First-principles data

At the r2SCAN+rVV10 level, a free-standing (101) slab of polar orthorhombic (Pca21) Hf₀.₅Zr₀.₅O₂ with 8 cation layers (polar axis along c, alternating Hf and Zr planes, 4 H₂O adsorbed per 37 Å² surface cell on each side) (remark: not checked against measurements; it may have no barrier to the lower form; some molecules are loosely bound and turn easily; sensitive to the arrangement of H; only metastable; the k-mesh can miss a band edge) shows an ionization energy at the positive polar face of 3.72 eV and a VBM depth below the vacuum level of the negative polar face of 5.96 eV.
At the one-shot HSE06 on r2SCAN+rVV10 orbitals and geometries level, an unsupported (110) nanosheet comprising 7 cationic layers of m-HfO₂ (P21/c) (clean slab) (remark: not checked against measurements; the k-mesh can miss a band edge) shows an IP (surface with the higher vacuum level) of 6.49 eV, a depth of the valence band maximum below the lower of the two surface vacuum levels of 6.44 eV, an electron affinity (E_vac − EC), higher-E_vac face of 1.56 eV, a χ (surface with lower E_vac) of 1.51 eV and a calculated band-gap energy (counting any surface states) of 4.93 eV.
At the r2SCAN+rVV10 level, a free-standing (001) slab of polar orthorhombic (Pca21) ZrO₂ with 7 cation layers (bulk polarization along c, pristine surfaces, named by the polarization of the unrelaxed slab) (remark: not checked against measurements; the film left that phase as it relaxed, and what it became depends on the search; the k-mesh can miss a band edge) shows an ionization energy at the positive polar face of 7.40 eV, a VBM depth below the vacuum level of the negative polar face of 7.35 eV, an electron affinity of the positive polar surface of 3.41 eV, a depth of the conduction band minimum below the vacuum level of the negative polar face of 3.37 eV and a calculated band-gap energy (counting any surface states) of 3.99 eV.